Hg2SeS (P1) was studied in rVV10, where its Γ-point frequency of the computational cell's topmost phonon branch equals 301.0 cm^-1 and its ΔH_mix relative to HgSe (P3221) and HgS (P3221) equals 5.932 meV per atom.
Within GGA-PBEsol, FeO2 (P42nm) (+1.6% uniaxial strain along [100]) is found to have a Γ-point frequency of the computational cell's topmost phonon branch of 755.5 cm^-1, a highest spin magnetic moment among all atomic sites of 1.381 μ_B, a strain energy per atom of 0.650 meV per atom and a uniaxial stress (tension positive) of 1.579 GPa.